Computed values

Q: What does ωB97X-D3(BJ) give for gaseous NHBr2⁻ (doublet, in loosely held pieces, anion of: dibromoamine)?
A: The lowest Hirshfeld spin population on one Br atom is 0.00 and the highest Hirshfeld spin population on one Br atom is 0.17.